DFT results

According to DFT-HSE06, a C dangling bond with three Si neighbors and an added H atom near the polar 4H-SiC/SiO2 interface in model 4 (0.9 Å into the 4H-SiC from interface 2, the C face, (000-1), of 4H-SiC against SiO2) (remark: one site in one model; a lower structure may be missing; this method missed its lab check) has a binding energy of H relative to a free H atom (positive if bound), charge state 0 before and after binding of 4.45 eV, a hydrogen binding energy referenced to the isolated atom (εF = E_VBM of 4H-SiC, positive if favorable) of 4.45 eV, an energy cost of removing the bound H as a free atom with EF at mid-gap of 4H-SiC of 4.43 eV and a hydrogen binding energy referenced to the isolated atom in the n-type limit (Fermi energy at the CBM of 4H-SiC, positive if favorable) of 2.86 eV. At the DFT-HSE06 level, the N_Si–H complex near the Si(001)/Si4O5N2 interface (2.1 Å into the Si from interface 1) (remark: one site in one model; includes a wider rearrangement of the stack; the defect moves or rebonds away from this site; its rebonding leaves an atom further out short of a bond; its depth differs with its charge; not checked against measurements) shows a binding energy of H relative to a free H atom (positive if bound), charge state -1 before and after binding of 2.11 eV.